First-principles data

r²SCAN gives Ir$_{3}$Pb$_{2}$Sn (R32, #155) a formation energy of 0.05 eV per atom.